First-principles data

Calculations on RuMnNbGe (F4̄3m) with r²SCAN yield a free-carrier plasma frequency of 1.01 eV, a r.m.s. Fermi speed of 3.22 ×10⁵ m/s and a resistivity–mean free path product (ρλ) of 161 ×10⁻¹⁶ Ω m².
With r²SCAN, we obtain for TiAl₂Sr₃O₉ (P3̄m1) a free-carrier plasma frequency of 2.10 eV, a r.m.s. Fermi speed of 2.26 ×10⁵ m/s, a resistivity–mean free path product (ρλ) of 28.3 ×10⁻¹⁶ Ω m², a minimum unscreened plasma frequency of 1.79 eV, a max. plasma freq. of 2.24 eV and a product of resistivity and electron mean free path along the most favourable axis of 25.3 ×10⁻¹⁶ Ω m².
Calculations on MnP-type RuP with r²SCAN yield a free-carrier plasma frequency of 1.97 eV, a r.m.s. Fermi speed of 3.20 ×10⁵ m/s, a resistivity–mean free path product (ρλ) of 47.8 ×10⁻¹⁶ Ω m², a minimum unscreened plasma frequency of 1.55 eV, a max. plasma freq. of 2.35 eV and a product of resistivity and electron mean free path along the most favourable axis of 38.6 ×10⁻¹⁶ Ω m².
With r²SCAN, we obtain for La6Ni6P17 (I-43m) a free-carrier plasma frequency of 1.59 eV, a r.m.s. Fermi speed of 2.85 ×10⁵ m/s and a resistivity–mean free path product (ρλ) of 58.1 ×10⁻¹⁶ Ω m².
Calculations on Ni₂LaBaP₂ (P3̄m1) with r²SCAN yield a free-carrier plasma frequency of 3.52 eV, a r.m.s. Fermi speed of 5.33 ×10⁵ m/s, a resistivity–mean free path product (ρλ) of 21.6 ×10⁻¹⁶ Ω m², a minimum unscreened plasma frequency of 1.30 eV, a max. plasma freq. of 4.21 eV and a product of resistivity and electron mean free path along the most favourable axis of 15.1 ×10⁻¹⁶ Ω m².
Calculations on CoIr3 (I4/mmm) with r²SCAN yield a free-carrier plasma frequency of 6.37 eV, a r.m.s. Fermi speed of 5.50 ×10⁵ m/s, a resistivity–mean free path product (ρλ) of 7.23 ×10⁻¹⁶ Ω m², a minimum unscreened plasma frequency of 5.69 eV, a max. plasma freq. of 6.68 eV and a product of resistivity and electron mean free path along the most favourable axis of 6.76 ×10⁻¹⁶ Ω m².
Calculations on Mn₃ZrB₂ (P6/mmm) with r²SCAN yield a free-carrier plasma frequency of 3.97 eV, a r.m.s. Fermi speed of 3.98 ×10⁵ m/s, a resistivity–mean free path product (ρλ) of 14.0 ×10⁻¹⁶ Ω m², a minimum unscreened plasma frequency of 3.02 eV, a max. plasma freq. of 5.38 eV and a product of resistivity and electron mean free path along the most favourable axis of 9.20 ×10⁻¹⁶ Ω m².
With r²SCAN, we obtain for Nb₆SbTe (Pm3̄) a free-carrier plasma frequency of 3.48 eV, a r.m.s. Fermi speed of 4.52 ×10⁵ m/s and a resistivity–mean free path product (ρλ) of 18.9 ×10⁻¹⁶ Ω m².
Calculations on ordered La₂Ge₀.₅Si₀.₅Se (Imma) with r²SCAN+rVV10 yield a free-carrier plasma frequency of 0.81 eV, a r.m.s. Fermi speed of 2.28 ×10⁵ m/s and a resistivity–mean free path product (ρλ) of 195 ×10⁻¹⁶ Ω m².
Calculations on In₃ZnMg₂ (Cm) with r²SCAN yield a free-carrier plasma frequency of 8.30 eV, a r.m.s. Fermi speed of 13.1 ×10⁵ m/s, a resistivity–mean free path product (ρλ) of 9.67 ×10⁻¹⁶ Ω m², a minimum unscreened plasma frequency of 7.55 eV, a max. plasma freq. of 9.10 eV and a product of resistivity and electron mean free path along the most favourable axis of 8.32 ×10⁻¹⁶ Ω m².
With r²SCAN, we obtain for Al₄CoSc₂Si₂ (I4/mmm) a free-carrier plasma frequency of 3.02 eV, a r.m.s. Fermi speed of 4.96 ×10⁵ m/s, a resistivity–mean free path product (ρλ) of 27.6 ×10⁻¹⁶ Ω m², a minimum unscreened plasma frequency of 2.00 eV, a max. plasma freq. of 3.42 eV and a product of resistivity and electron mean free path along the most favourable axis of 21.5 ×10⁻¹⁶ Ω m².
Calculations on Al₂Ni₆Tb₃ (Im3̄m) with r²SCAN yield a free-carrier plasma frequency of 2.18 eV, a r.m.s. Fermi speed of 2.19 ×10⁵ m/s and a resistivity–mean free path product (ρλ) of 25.8 ×10⁻¹⁶ Ω m².
Calculations on ScCoBN (P4/nmm) with r²SCAN yield a free-carrier plasma frequency of 3.16 eV, a r.m.s. Fermi speed of 3.96 ×10⁵ m/s, a resistivity–mean free path product (ρλ) of 21.0 ×10⁻¹⁶ Ω m², a minimum unscreened plasma frequency of 2.95 eV, a max. plasma freq. of 3.26 eV and a product of resistivity and electron mean free path along the most favourable axis of 18.6 ×10⁻¹⁶ Ω m².
With r²SCAN, we obtain for Ta5Mn4P4 (I4/m) a free-carrier plasma frequency of 2.08 eV, a r.m.s. Fermi speed of 2.10 ×10⁵ m/s, a resistivity–mean free path product (ρλ) of 26.2 ×10⁻¹⁶ Ω m², a minimum unscreened plasma frequency of 1.87 eV, a max. plasma freq. of 2.44 eV and a product of resistivity and electron mean free path along the most favourable axis of 20.2 ×10⁻¹⁶ Ω m².
Calculations on Pd₄NiCo (Cmmm) with r²SCAN yield a free-carrier plasma frequency of 5.68 eV, a r.m.s. Fermi speed of 4.56 ×10⁵ m/s, a resistivity–mean free path product (ρλ) of 9.57 ×10⁻¹⁶ Ω m², a minimum unscreened plasma frequency of 5.15 eV, a max. plasma freq. of 6.13 eV and a product of resistivity and electron mean free path along the most favourable axis of 7.95 ×10⁻¹⁶ Ω m².
Calculations on Bi₂In₅ (C2/m) with r²SCAN+rVV10 yield a free-carrier plasma frequency of 5.93 eV, a r.m.s. Fermi speed of 9.23 ×10⁵ m/s, a resistivity–mean free path product (ρλ) of 13.9 ×10⁻¹⁶ Ω m², a minimum unscreened plasma frequency of 4.81 eV, a max. plasma freq. of 6.48 eV and a product of resistivity and electron mean free path along the most favourable axis of 12.0 ×10⁻¹⁶ Ω m².
With r²SCAN, we obtain for InZr₂Hf (P4/mmm) a free-carrier plasma frequency of 3.77 eV, a r.m.s. Fermi speed of 4.07 ×10⁵ m/s, a resistivity–mean free path product (ρλ) of 14.5 ×10⁻¹⁶ Ω m², a minimum unscreened plasma frequency of 3.70 eV, a max. plasma freq. of 3.81 eV and a product of resistivity and electron mean free path along the most favourable axis of 14.4 ×10⁻¹⁶ Ω m².
Calculations on InSn3Se4 (P4/mmm) with r²SCAN+rVV10 yield a free-carrier plasma frequency of 2.88 eV, a r.m.s. Fermi speed of 7.15 ×10⁵ m/s, a resistivity–mean free path product (ρλ) of 43.7 ×10⁻¹⁶ Ω m², a minimum unscreened plasma frequency of 2.06 eV, a max. plasma freq. of 3.21 eV and a product of resistivity and electron mean free path along the most favourable axis of 35.1 ×10⁻¹⁶ Ω m².
Calculations on Co3Ni3Pt (P63/m) with r²SCAN yield a free-carrier plasma frequency of 5.21 eV, a r.m.s. Fermi speed of 3.67 ×10⁵ m/s, a resistivity–mean free path product (ρλ) of 10.5 ×10⁻¹⁶ Ω m², a minimum unscreened plasma frequency of 5.10 eV, a max. plasma freq. of 5.42 eV and a product of resistivity and electron mean free path along the most favourable axis of 8.24 ×10⁻¹⁶ Ω m².
With r²SCAN, we obtain for Pt₁₄NbTi (P4/mmm) a free-carrier plasma frequency of 4.52 eV, a r.m.s. Fermi speed of 3.50 ×10⁵ m/s, a resistivity–mean free path product (ρλ) of 10.2 ×10⁻¹⁶ Ω m², a minimum unscreened plasma frequency of 3.66 eV, a max. plasma freq. of 4.89 eV and a product of resistivity and electron mean free path along the most favourable axis of 9.22 ×10⁻¹⁶ Ω m².
With r²SCAN, we obtain for In₂AgLa₃ (P3̄m1) a free-carrier plasma frequency of 2.12 eV, a r.m.s. Fermi speed of 2.41 ×10⁵ m/s, a resistivity–mean free path product (ρλ) of 33.0 ×10⁻¹⁶ Ω m², a minimum unscreened plasma frequency of 1.74 eV, a max. plasma freq. of 2.29 eV and a product of resistivity and electron mean free path along the most favourable axis of 29.9 ×10⁻¹⁶ Ω m².
Calculations on Pd₄Sc₂LuSi₄ (Immm) with r²SCAN yield a free-carrier plasma frequency of 3.11 eV, a r.m.s. Fermi speed of 3.59 ×10⁵ m/s, a resistivity–mean free path product (ρλ) of 20.8 ×10⁻¹⁶ Ω m², a minimum unscreened plasma frequency of 2.37 eV, a max. plasma freq. of 3.69 eV and a product of resistivity and electron mean free path along the most favourable axis of 16.3 ×10⁻¹⁶ Ω m².
With r²SCAN, we obtain for Al₂Ga₂ScLa (P3̄m1) a free-carrier plasma frequency of 3.66 eV, a r.m.s. Fermi speed of 4.42 ×10⁵ m/s, a resistivity–mean free path product (ρλ) of 17.3 ×10⁻¹⁶ Ω m², a minimum unscreened plasma frequency of 3.53 eV, a max. plasma freq. of 3.72 eV and a product of resistivity and electron mean free path along the most favourable axis of 17.1 ×10⁻¹⁶ Ω m².
Calculations on Cr3NiB2 (Fmm2) with r²SCAN yield a free-carrier plasma frequency of 1.56 eV, a r.m.s. Fermi speed of 1.55 ×10⁵ m/s, a resistivity–mean free path product (ρλ) of 33.3 ×10⁻¹⁶ Ω m², a minimum unscreened plasma frequency of 1.19 eV, a max. plasma freq. of 1.73 eV and a product of resistivity and electron mean free path along the most favourable axis of 27.5 ×10⁻¹⁶ Ω m².
With r²SCAN, we obtain for InAu₃Ba₂Ge₄ (P4̄m2) a free-carrier plasma frequency of 4.05 eV, a r.m.s. Fermi speed of 6.89 ×10⁵ m/s, a resistivity–mean free path product (ρλ) of 21.9 ×10⁻¹⁶ Ω m², a minimum unscreened plasma frequency of 2.47 eV, a max. plasma freq. of 4.64 eV and a product of resistivity and electron mean free path along the most favourable axis of 17.1 ×10⁻¹⁶ Ω m².
Calculations on Ti6TaIn3 (P21/m) with r²SCAN yield a free-carrier plasma frequency of 1.54 eV, a r.m.s. Fermi speed of 1.77 ×10⁵ m/s, a resistivity–mean free path product (ρλ) of 39.7 ×10⁻¹⁶ Ω m², a minimum unscreened plasma frequency of 1.23 eV, a max. plasma freq. of 1.75 eV and a product of resistivity and electron mean free path along the most favourable axis of 32.5 ×10⁻¹⁶ Ω m².
With r²SCAN, we obtain for Hf₂YCa₃As₆ (C2/m) a free-carrier plasma frequency of 2.65 eV, a r.m.s. Fermi speed of 5.36 ×10⁵ m/s, a resistivity–mean free path product (ρλ) of 39.4 ×10⁻¹⁶ Ω m², a minimum unscreened plasma frequency of 2.11 eV, a max. plasma freq. of 2.89 eV and a product of resistivity and electron mean free path along the most favourable axis of 32.9 ×10⁻¹⁶ Ω m².
With r²SCAN, we obtain for ZrIrPdGa (I-4m2) a free-carrier plasma frequency of 1.79 eV, a r.m.s. Fermi speed of 3.32 ×10⁵ m/s, a resistivity–mean free path product (ρλ) of 56.8 ×10⁻¹⁶ Ω m², a minimum unscreened plasma frequency of 1.62 eV, a max. plasma freq. of 2.09 eV and a product of resistivity and electron mean free path along the most favourable axis of 38.6 ×10⁻¹⁶ Ω m².
Calculations on La₈Ge₅Sb (I4̄) with r²SCAN yield a free-carrier plasma frequency of 1.30 eV, a r.m.s. Fermi speed of 1.59 ×10⁵ m/s, a resistivity–mean free path product (ρλ) of 51.7 ×10⁻¹⁶ Ω m², a minimum unscreened plasma frequency of 1.06 eV, a max. plasma freq. of 1.69 eV and a product of resistivity and electron mean free path along the most favourable axis of 33.7 ×10⁻¹⁶ Ω m².
Calculations on Ti₃CoCu₂S₈ (R3̄m) with r²SCAN yield a free-carrier plasma frequency of 1.72 eV, a r.m.s. Fermi speed of 2.43 ×10⁵ m/s, a resistivity–mean free path product (ρλ) of 42.4 ×10⁻¹⁶ Ω m², a minimum unscreened plasma frequency of 1.48 eV, a max. plasma freq. of 2.13 eV and a product of resistivity and electron mean free path along the most favourable axis of 29.4 ×10⁻¹⁶ Ω m².
Calculations on GaPd₂Y (R3̄m) with r²SCAN yield a free-carrier plasma frequency of 6.29 eV, a r.m.s. Fermi speed of 7.64 ×10⁵ m/s, a resistivity–mean free path product (ρλ) of 10.0 ×10⁻¹⁶ Ω m², a minimum unscreened plasma frequency of 4.54 eV, a max. plasma freq. of 7.01 eV and a product of resistivity and electron mean free path along the most favourable axis of 8.32 ×10⁻¹⁶ Ω m².
Calculations on Ga₂Ru₃Ge (Cmmm) with r²SCAN yield a free-carrier plasma frequency of 6.30 eV, a r.m.s. Fermi speed of 5.29 ×10⁵ m/s, a resistivity–mean free path product (ρλ) of 8.28 ×10⁻¹⁶ Ω m², a minimum unscreened plasma frequency of 5.54 eV, a max. plasma freq. of 6.67 eV and a product of resistivity and electron mean free path along the most favourable axis of 7.24 ×10⁻¹⁶ Ω m².